DFT results

Formula	Space group	System	Theory	Remark	Result
CaLaPt	Pnma	-	r2SCAN meta-GGA	-	calculated density 7.42 g/cc; signed distance to the hull of all other phases (positive above) 53 meV per atom; cohesion energy 4.73 eV per atom; DOS at E_F 0.89 per eV per atom
GaFe5	Cmmm	-	r2SCAN meta-GGA	-	average volume per atom 12.1 A^3/atom
PbB2Se4	P21/c	-	HSE06+D3	-	average volume per atom 20.7 A^3/atom
Ru2Ba5O10(11-22) surface	P63/mmc	-	r2SCAN meta-GGA	perhaps lowered by a distortion	surface energy σ 0.86 J/m²
IrNiLaO6	P312	spins: c	r²SCAN with spin-orbit coupling	-	r2SCAN+SOC band gap 0.00 eV
Cr2DySi2C	P4/mmm	-	r²SCAN+DMFT at 600 K with a fixed double counting, paramagnetic	4f levels left out; 4f moments left out	energy gap from paramagnetic DMFT 0.0 eV; effective mass enhancement from dynamical mean-field theory 1.48; DMFT Sommerfeld coefficient per mole of formula units 15.8 mJ/(mol K²); maximum instantaneous local moment along a single axis (DMFT) 1.91 Bohr magnetons; DMFT long-time local moment along one axis in the paramagnetic state, maximum over sites 0.47 Bohr magnetons
NbCuO3F	P-1	-	r2SCAN meta-GGA	-	rigidity modulus 51 GPa; Young's modulus E 133 GPa
CuPS3	P42/mnm	-	r²SCAN+rVV10	-	rigidity modulus 17 GPa; Young's modulus E 44 GPa